First-principles data

| Formula | System | Theory | Remark | ΔE_ads of the pre-reaction complex (negative when bound) [eV] | Overall reaction energy ΔE (isolated reactants → isolated products) [eV] | Reaction energy ΔE from non-interacting reactants to adsorbed products, desorption not included [eV] | Energy required to desorb the gaseous product [eV] |
|---|---|---|---|---|---|---|---|
| (101)-oriented alpha-cristobalite SiO₂ with a silanol number of 4.9 OH/nm2 (all single silanols) | reaction La-O-H* + InMe3 → La-O-InMe2* + CH4 (next cycle's ligand exchange; following O-H* + LaCp3 → O-La(C5H5)2* + CpH and then O-La(C5H5)2* + H2O → O-La(C5H5)(OH)* + CpH and then O-La(C5H5)(OH)* + H2O → O-La(OH)2* + CpH; the grafted La is bonded to two O and two OH of the surface), 1.63 nm² surface cell | r2SCAN+rVV10 | not checked against measurements; the reference surface relaxed to a lower form; the starting fragment isn't quite the equation's | -1.23 | -1.81 | -1.94 | 0.12 |